Within r2SCAN, hexagonal K2ReO3 (P6_3/mcm) is found to have a Re–O nearest-neighbor distance of 1.81 angstrom and a K–O nearest-neighbor distance of 2.72 angstrom. Within r2SCAN+U, rhombohedral Mg2NiWO6 (R3) is found to have a formation energy of -2.37 eV atom⁻¹. rhombohedral Rb3NpPu3S8 (R-3m) was studied in r2SCAN+rVV10, where its Rb 4p electron count per atom (filled states) equals 6.0, its mean energy of the filled rubidium 4p states measured from the valence band edge equals -11.44 eV, its Np 6d electron count per atom (filled states) equals 2.3, its Np 5f electron count per atom (filled states) equals 3.9, its mean energy of the filled neptunium 5f states measured from the valence band edge equals -1.43 eV and its Pu 6d electron count per atom (filled states) equals 2.0. Within r2SCAN, tetragonal Ba2Pd3AgIn4 (P-4m2) is found to have an In 5s electron count per atom (filled states) of 1.4, an occupied In 5s band centre relative to EF of -5.47 eV, an In 5p electron count per atom (filled states) of 2.2 and an occupied In 5p band centre relative to EF of -2.29 eV.